Calculations on vacancy-compensated antipolar Pbca-Hf0.5Zr0.5O2 (12.5 cation% Al, 6.25 cation% Ge, 3.12% of O sites vacant) (0 GPa, Hf13Zr13Al4Ge2O62 quasirandom supercell, single configuration) with PBEsol (remark: not checked against measurements; the polar phase is strongly distorted) yield an energy relative to the polar o-phase (Pca2_1) of -0.1 meV per formula unit.

Calculations on aluminum-doped Hf0.5Zr0.5O2, monoclinic P21/c polymorph, 18.8% cation-site substitution, 4.69% of O sites vacant as compensation (0 GPa, Hf13Zr13Al6O61 quasirandom supercell, single configuration) with PBEsol (remark: not checked against measurements) yield an energy relative to the polar o-phase (Pca2_1) of -72.3 meV per formula unit.

Calculations on t-Hf0.5Zr0.5O2 (space group P42/nmc) co-doped with 3.12% Y and 3.12% Gd on cation sites plus 1.56% compensating V_O per O site (0 GPa, Hf15Zr15YGdO63 quasirandom supercell, single configuration) with LDA (remark: the same calculation in r2SCAN+rVV10 missed its lab check) yield an energy relative to the polar o-phase (Pca2_1) of 2.1 meV per formula unit.

Calculations on tin-doped tetragonal-phase ZrO2 (P42/nmc), doping level 18.8% of cation sites (0 GPa, Zr26Sn6O64 quasirandom supercell, single configuration) with PBEsol (remark: the same calculation in r2SCAN+rVV10 missed its lab check) yield an energy relative to the polar o-phase (Pca2_1) of 20.1 meV per formula unit.

With PBEsol, we obtain for Hf0.5Zr0.5O2:La,Nb (12.5 and 12.5 cat%, respectively) in the monoclinic P21/c phase (0 GPa, Hf12Zr12La4Nb4O64 quasirandom supercell, single configuration) (remark: not checked against measurements) an energy relative to the polar o-phase (Pca2_1) of -10.8 meV per formula unit.

Calculations on monoclinic P21/c ZrO2 doped with 9.38% Ce on the cation sites (0 GPa, Zr29Ce3O64 quasirandom supercell, single configuration) with HSE06 on r2SCAN+rVV10 geometries (remark: not checked against measurements) yield an energy relative to the polar o-phase (Pca2_1) of -43.4 meV per formula unit.

With HSE06 on r2SCAN+rVV10 geometries, we obtain for HfO2 in the tetragonal P42/nmc phase with 12.5% gadolinium and 12.5% tantalum substitution on the cation sublattice (0 GPa, Hf24Gd4Ta4O64 quasirandom supercell, single configuration) (remark: the same calculation in r2SCAN+rVV10 missed its lab check) an energy relative to the polar o-phase (Pca2_1) of 5.6 meV per formula unit.

With PBEsol, we obtain for t-phase HfO2 (P42/nmc) doped with 12.5% Nb (cation-site basis) and 6.25% N (anion-site basis) (0 GPa, Hf28Nb4O60N4 quasirandom supercell, single configuration) (remark: the same calculation in r2SCAN+rVV10 missed its lab check) an energy relative to the polar o-phase (Pca2_1) of 62.3 meV per formula unit.

With r2SCAN+rVV10, we obtain for t-Hf0.5Zr0.5O2 (space group P42/nmc) with 6.25% W on the cation sublattice and 3.12% compensating cation vacancies per cation site (0 GPa, Zr15Hf14W2O64 quasirandom supercell, single configuration) (remark: this method missed its lab check; the tetragonal cell is distorted, and is tetragonal only on average) an energy relative to the polar o-phase (Pca2_1) of 17.2 meV per formula unit.

With HSE06 on r2SCAN+rVV10 geometries, we obtain for monoclinic (P21/c) HfO2 with In on 12.5% of the cation sites and Nb on 12.5% of the cation sites (stress-free, one quasi-random Hf24In4Nb4O64 cell) (remark: not checked against measurements) an energy relative to the polar o-phase (Pca2_1) of -54.4 meV per formula unit.

Calculations on antipolar orthorhombic (Pbca) HfO2 with Ce on 12.5% of the cation sites, with the dopants filling adjacent cation planes in turn, normal to the polar phase's a axis (fully relaxed Hf28Ce4O64 supercell) with r2SCAN+rVV10 (remark: not checked against measurements) yield an energy relative to the polar o-phase (Pca2_1) of -14.3 meV per formula unit.

Calculations on the non-polar Pbcn phase of HfO2 with 6.25% of the cations replaced by Lu and 6.25% by Nb (0 GPa, Hf28Lu2Nb2O64 quasirandom supercell, single configuration) with HSE06 on r2SCAN+rVV10 geometries (remark: not checked against measurements) yield an energy relative to the polar o-phase (Pca2_1) of -8.4 meV per formula unit.

With r2SCAN, we obtain for m-HfO2 (space group P21/c) with substitutional Gd at 6.25% and Si at 3.12% of cation sites plus charge-compensating vacancies at 1.56% of O sites (0 GPa, Hf29Gd2SiO63 quasirandom supercell, single configuration) (remark: not checked against measurements) an energy relative to the polar o-phase (Pca2_1) of -47.3 meV per formula unit.

Calculations on HfO2 in the tetragonal P42/nmc phase with 12.5% gallium and 12.5% niobium substitution on the cation sublattice (0 GPa, Hf24Ga4Nb4O64 quasirandom supercell, single configuration) with HSE06 on r2SCAN+rVV10 geometries (remark: the same calculation in r2SCAN+rVV10 missed its lab check; the tetragonal cell is distorted, and is tetragonal only on average) yield an energy relative to the polar o-phase (Pca2_1) of -11.9 meV per formula unit.

Calculations on aluminum-doped ZrO2, monoclinic P21/c polymorph, 6.25% cation-site substitution, 1.56% of O sites vacant as compensation (0 GPa, Zr30Al2O63 quasirandom supercell, single configuration) with PBEsol (remark: not checked against measurements) yield an energy relative to the polar o-phase (Pca2_1) of -45.3 meV per formula unit.

With HSE06 on r2SCAN+rVV10 geometries, we obtain for monoclinic P21/c HfO2 with Zr replacing 75% of the cations, the Zr filling neighbouring cation planes one after another, normal to the polar phase's c axis (fully relaxed Zr24Hf8O64 supercell) (remark: not checked against measurements) an energy relative to the polar o-phase (Pca2_1) of -63.7 meV per formula unit.

Calculations on Ce-substituted Pbca HfO2 (antipolar orthorhombic), Ce/(all cations) = 25% (0 GPa, Hf24Ce8O64 quasirandom supercell, single configuration) with HSE06 on r2SCAN+rVV10 geometries (remark: not checked against measurements) yield an energy relative to the polar o-phase (Pca2_1) of 2.9 meV per formula unit.

With r2SCAN, we obtain for non-polar orthorhombic (Pbcn) HfO2 with N on 9.38% of the anion sites and compensating vacancies on 4.69% of the O sites (fully relaxed Hf32O55N6 supercell) (remark: not checked against measurements) an energy relative to the polar o-phase (Pca2_1) of 124.3 meV per formula unit.

With PBEsol, we obtain for monoclinic P21/c Hf0.5Zr0.5O2 doped with 3.12% Ti on the cation sites (0 GPa, Zr16Hf15TiO64 quasirandom supercell, single configuration) (remark: not checked against measurements) an energy relative to the polar o-phase (Pca2_1) of -58.0 meV per formula unit.

Calculations on monoclinic P21/c ZrO2 with Ce replacing 6.25% of the cations, the Ce filling neighbouring cation planes one after another, normal to the polar phase's c axis (fully relaxed Zr30Ce2O64 supercell) with r2SCAN (remark: not checked against measurements) yield an energy relative to the polar o-phase (Pca2_1) of -35.4 meV per formula unit.

Calculations on vacancy-compensated antipolar Pbca-HfO2 (6.25 cation% Gd, 3.12 cation% Ti, 1.56% of O sites vacant) (0 GPa, Hf29Gd2TiO63 quasirandom supercell, single configuration) with PBEsol (remark: not checked against measurements) yield an energy relative to the polar o-phase (Pca2_1) of -12.5 meV per formula unit.

With HSE06 on r2SCAN+rVV10 geometries, we obtain for Ti-substituted Pbca Hf0.5Zr0.5O2 (antipolar orthorhombic), Ti/(all cations) = 12.5% (0 GPa, Hf14Zr14Ti4O64 quasirandom supercell, single configuration) (remark: not checked against measurements) an energy relative to the polar o-phase (Pca2_1) of -1.2 meV per formula unit.

With r2SCAN+rVV10, we obtain for t-ZrO2 (space group P42/nmc) co-doped with 6.25% La and 6.25% Al on cation sites plus 3.12% compensating V_O per O site (0 GPa, Zr28La2Al2O62 quasirandom supercell, single configuration) (remark: this method missed its lab check; the polar phase is strongly distorted; the tetragonal cell is distorted, and is tetragonal only on average) an energy relative to the polar o-phase (Pca2_1) of -57.0 meV per formula unit.

Calculations on antipolar orthorhombic (Pbca) HfO2 with Sn on 12.5% of the cation sites (stress-free, one quasi-random Hf28Sn4O64 cell) with HSE06 on r2SCAN+rVV10 geometries (remark: not checked against measurements) yield an energy relative to the polar o-phase (Pca2_1) of -7.8 meV per formula unit.

With LDA, we obtain for cadmium-doped ZrO2, monoclinic P21/c polymorph, 6.25% cation-site substitution, 3.12% of O sites vacant as compensation (0 GPa, Zr30Cd2O62 quasirandom supercell, single configuration) (remark: not checked against measurements) an energy relative to the polar o-phase (Pca2_1) of -30.5 meV per formula unit.

Calculations on lutetium-doped Hf0.5Zr0.5O2, monoclinic P21/c polymorph, 6.25% cation-site substitution, 1.56% of O sites vacant as compensation (0 GPa, Hf15Zr15Lu2O63 quasirandom supercell, single configuration) with LDA (remark: not checked against measurements) yield an energy relative to the polar o-phase (Pca2_1) of -37.6 meV per formula unit.

With PBEsol, we obtain for HfO2:Gd,Nb (12.5 and 12.5 cat%, respectively) in the monoclinic P21/c phase (0 GPa, Hf24Gd4Nb4O64 quasirandom supercell, single configuration) (remark: not checked against measurements) an energy relative to the polar o-phase (Pca2_1) of -35.3 meV per formula unit.

With LDA, we obtain for antipolar orthorhombic (Pbca) ZrO2 with In on 6.25% of the cation sites and Nb on 6.25% of the cation sites (stress-free, one quasi-random Zr28In2Nb2O64 cell) (remark: not checked against measurements) an energy relative to the polar o-phase (Pca2_1) of -11.2 meV per formula unit.

Calculations on tetragonal (P42/nmc) HfO2 (stress-free) with r2SCAN (remark: the same calculation in r2SCAN+rVV10 missed its lab check) yield an energy relative to the polar o-phase (Pca2_1) of 82.7 meV per formula unit.

With PBEsol, we obtain for charge-compensated La-doped tetragonal Hf0.5Zr0.5O2 (P42/nmc) with La on 6.25% of cation sites and vacancies on 1.56% of O sites (0 GPa, Hf15Zr15La2O63 quasirandom supercell, single configuration) (remark: the same calculation in r2SCAN+rVV10 missed its lab check; the tetragonal cell is distorted, and is tetragonal only on average) an energy relative to the polar o-phase (Pca2_1) of 14.4 meV per formula unit.

With HSE06 on r2SCAN+rVV10 geometries, we obtain for Ga:HfO2 in the non-polar Pbcn phase, with Ga on 18.8% of cation sites and compensating V_O on 4.69% of O sites (0 GPa, Hf26Ga6O61 quasirandom supercell, single configuration) (remark: not checked against measurements) an energy relative to the polar o-phase (Pca2_1) of -31.2 meV per formula unit.

With r2SCAN+rVV10, we obtain for tetragonal (P42/nmc) Hf0.5Zr0.5O2 with La on 3.12% of the cation sites, Ga on 3.12% of the cation sites and compensating vacancies on 1.56% of the O sites (stress-free, one quasi-random Hf15Zr15LaGaO63 cell) (remark: this method missed its lab check) an energy relative to the polar o-phase (Pca2_1) of 13.2 meV per formula unit.